First-principles data

According to r2SCAN+rVV10, Al-Hf-Y-Zr-O glass (cation ratio Al:Hf:Y:Zr = 29:28:22:21) (remark: a learned potential made the glass) has an average Born effective charge of Al of 2.93 e, an average Born effective charge of Hf of 4.86 e, an average Born effective charge of O of -2.34 e, an average Born effective charge of Y of 3.85 e and an average Born effective charge of Zr of 4.84 e.
At the r2SCAN+rVV10 level, amorphous Si91Zr9 oxide (remark: a learned potential made the glass; the cells have voids) shows an average Born effective charge of O of -1.67 e, an average Born effective charge of Si of 3.25 e and an average Born effective charge of Zr of 4.18 e.
At the r2SCAN+rVV10 level, germanium-arsenic-selenium glass (17 at.% Ge, 8 at.% As and 75 at.% Se) (remark: a learned potential made the glass) shows an average Born effective charge of As of 1.64 e, an average Born effective charge of Ge of 2.39 e and an average Born effective charge of Se of -0.72 e.
At the r2SCAN+rVV10 level, Si28.4Ba5.2Al3.7O52.6N10 glass (remark: a learned potential made the glass) shows an average Born effective charge of Al of 2.70 e, an average Born effective charge of Ba of 2.61 e, an average Born effective charge of N of -2.04 e, an average Born effective charge of O of -1.75 e and an average Born effective charge of Si of 3.12 e.
At the r2SCAN+rVV10 level, (Al0.63Y0.37)2O3 glass (remark: a learned potential made the glass) shows an average Born effective charge of Al of 2.73 e, an average Born effective charge of O of -2.05 e and an average Born effective charge of Y of 3.64 e.
According to r2SCAN+rVV10, Al-Si-Ti-Ba-O glass (cation ratio Al:Si:Ti:Ba = 45:35:13:7) (remark: a learned potential made the glass) has an average Born effective charge of Al of 2.78 e, an average Born effective charge of Ba of 2.69 e, an average Born effective charge of O of -1.80 e, an average Born effective charge of Si of 3.24 e and an average Born effective charge of Ti of 3.91 e.
According to r2SCAN+rVV10, Ge/Zn-doped SnO2 glass (14 cation % Ge and 6 cation % Zn) (remark: a learned potential made the glass) has an average Born effective charge of Ge of 3.63 e, an average Born effective charge of O of -2.03 e, an average Born effective charge of Sn of 4.12 e and an average Born effective charge of Zn of 2.28 e.
According to r2SCAN+rVV10, Al-Si-Hf-Mg-O glass (cation ratio Al:Si:Hf:Mg = 33:31:24:12) (remark: a learned potential made the glass) has an average Born effective charge of Al of 2.86 e, an average Born effective charge of Hf of 4.55 e, an average Born effective charge of Mg of 2.13 e, an average Born effective charge of O of -1.93 e and an average Born effective charge of Si of 3.30 e.
At the r2SCAN+rVV10 level, tin-gallium-tellurium glass (24 at.% Sn, 22 at.% Ga and 54 at.% Te) (remark: a learned potential made the glass) shows an average Born effective charge of Ga of 2.48 e, an average Born effective charge of Sn of 3.17 e and an average Born effective charge of Te of -2.43 e.
According to r2SCAN+rVV10, La-doped HfO2 glass (7 cation % La) (remark: a learned potential made the glass) has an average Born effective charge of Hf of 4.97 e, an average Born effective charge of La of 4.37 e and an average Born effective charge of O of -2.51 e.
According to r2SCAN+rVV10, Zn-Ga-Sn-In-O glass (cation ratio Zn:Ga:Sn:In = 60:15:14:11) (remark: a learned potential made the glass) has an average Born effective charge of Ga of 2.90 e, an average Born effective charge of In of 3.25 e, an average Born effective charge of O of -2.07 e, an average Born effective charge of Sn of 3.91 e and an average Born effective charge of Zn of 2.15 e.
At the r2SCAN+rVV10 level, Mg-Al-Si-O glass (cation ratio Mg:Al:Si = 36:33:31) (remark: a learned potential made the glass) shows an average Born effective charge of Al of 2.68 e, an average Born effective charge of Mg of 2.05 e, an average Born effective charge of O of -1.75 e and an average Born effective charge of Si of 3.05 e.
According to r2SCAN+rVV10, IGZO glass (Zn:In:Ga = 46:35:19) (remark: a learned potential made the glass) has an average Born effective charge of Ga of 2.87 e, an average Born effective charge of In of 3.20 e, an average Born effective charge of O of -2.08 e and an average Born effective charge of Zn of 2.13 e.
According to r2SCAN+rVV10, Al-Ti-O glass (cation ratio Al:Ti = 54:46) (remark: a learned potential made the glass) has an average Born effective charge of Al of 3.09 e, an average Born effective charge of O of -2.19 e and an average Born effective charge of Ti of 4.62 e.
According to r2SCAN+rVV10, Si-Ge-Sr-O glass (cation ratio Si:Ge:Sr = 51:25:24) (remark: a learned potential made the glass) has an average Born effective charge of Ge of 3.24 e, an average Born effective charge of O of -1.71 e, an average Born effective charge of Si of 3.16 e and an average Born effective charge of Sr of 2.42 e.
According to r2SCAN+rVV10, amorphous Hf48Al28Si24 oxide (remark: a learned potential made the glass) has an average Born effective charge of Al of 2.94 e, an average Born effective charge of Hf of 4.71 e, an average Born effective charge of O of -2.10 e and an average Born effective charge of Si of 3.45 e.
At the r2SCAN+rVV10 level, Hf-Sc-La-O glass (cation ratio Hf:Sc:La = 49:35:16) (remark: a learned potential made the glass) shows an average Born effective charge of Hf of 4.86 e, an average Born effective charge of La of 4.25 e, an average Born effective charge of O of -2.51 e and an average Born effective charge of Sc of 3.74 e.
At the r2SCAN+rVV10 level, Ta-Zr-O glass (cation ratio Ta:Zr = 60:40) (remark: a learned potential made the glass) shows an average Born effective charge of O of -2.51 e, an average Born effective charge of Ta of 6.04 e and an average Born effective charge of Zr of 5.37 e.
At the r2SCAN+rVV10 level, Al-doped HfO2 glass (19 cation % Al) (remark: a learned potential made the glass) shows an average Born effective charge of Al of 3.06 e, an average Born effective charge of Hf of 4.93 e and an average Born effective charge of O of -2.40 e.
According to r2SCAN+rVV10, Zr-Al-Hf-Si-O glass (cation ratio Zr:Al:Hf:Si = 42:23:18:17) (remark: a learned potential made the glass) has an average Born effective charge of Al of 2.99 e, an average Born effective charge of Hf of 4.77 e, an average Born effective charge of O of -2.24 e, an average Born effective charge of Si of 3.47 e and an average Born effective charge of Zr of 4.93 e.
At the r2SCAN+rVV10 level, IZO glass (In:Zn = 79:21) (remark: a learned potential made the glass) shows an average Born effective charge of In of 3.25 e, an average Born effective charge of O of -2.17 e and an average Born effective charge of Zn of 2.16 e.
At the r2SCAN+rVV10 level, (Hf0.84Ti0.16)O2 glass (remark: a learned potential made the glass) shows an average Born effective charge of Hf of 5.12 e, an average Born effective charge of O of -2.54 e and an average Born effective charge of Ti of 4.82 e.
According to r2SCAN+rVV10, amorphous Nb63Ti37 oxide (remark: a learned potential made the glass) has an average Born effective charge of Nb of 6.37 e, an average Born effective charge of O of -2.61 e and an average Born effective charge of Ti of 5.45 e.
According to r2SCAN+rVV10, Ta-Zn-Ti-Ge-O glass (cation ratio Ta:Zn:Ti:Ge = 52:19:17:12) (remark: a learned potential made the glass) has an average Born effective charge of Ge of 4.00 e, an average Born effective charge of O of -2.39 e, an average Born effective charge of Ta of 6.17 e, an average Born effective charge of Ti of 4.81 e and an average Born effective charge of Zn of 2.37 e.
At the r2SCAN+rVV10 level, Hf-Al-Ti-O glass (cation ratio Hf:Al:Ti = 59:30:11) (remark: a learned potential made the glass) shows an average Born effective charge of Al of 3.06 e, an average Born effective charge of Hf of 4.89 e, an average Born effective charge of O of -2.32 e and an average Born effective charge of Ti of 4.56 e.
At the r2SCAN+rVV10 level, Si-Y-O glass (cation ratio Si:Y = 62:38) (remark: a learned potential made the glass) shows an average Born effective charge of O of -1.88 e, an average Born effective charge of Si of 3.24 e and an average Born effective charge of Y of 3.63 e.
At the r2SCAN+rVV10 level, amorphous Zn53In34Al13 oxide (remark: a learned potential made the glass) shows an average Born effective charge of Al of 2.70 e, an average Born effective charge of In of 3.18 e, an average Born effective charge of O of -2.06 e and an average Born effective charge of Zn of 2.09 e.
At the r2SCAN+rVV10 level, Zr-Ta-Si-O glass (cation ratio Zr:Ta:Si = 58:30:12) (remark: a learned potential made the glass) shows an average Born effective charge of O of -2.44 e, an average Born effective charge of Si of 3.71 e, an average Born effective charge of Ta of 5.87 e and an average Born effective charge of Zr of 5.24 e.
According to r2SCAN+rVV10, Si-K-P-O glass (cation ratio Si:K:P = 50:25:25) (remark: a learned potential made the glass) has an average Born effective charge of K of 1.19 e, an average Born effective charge of O of -1.52 e, an average Born effective charge of P of 3.20 e and an average Born effective charge of Si of 3.14 e.
At the r2SCAN+rVV10 level, Hf-Al-La-Ti-O glass (cation ratio Hf:Al:La:Ti = 39:21:20:20) (remark: a learned potential made the glass) shows an average Born effective charge of Al of 3.00 e, an average Born effective charge of Hf of 4.89 e, an average Born effective charge of La of 4.25 e, an average Born effective charge of O of -2.39 e and an average Born effective charge of Ti of 4.53 e.
At the r2SCAN+rVV10 level, germanium-arsenic-selenium glass (31 at.% Ge, 14 at.% As and 55 at.% Se) (remark: a learned potential made the glass) shows an average Born effective charge of As of 0.70 e, an average Born effective charge of Ge of 2.19 e and an average Born effective charge of Se of -1.43 e.
According to r2SCAN+rVV10, Ba-Te-O glass (cation ratio Ba:Te = 45:55) (remark: a learned potential made the glass) has an average Born effective charge of Ba of 2.78 e, an average Born effective charge of O of -1.89 e and an average Born effective charge of Te of 3.04 e.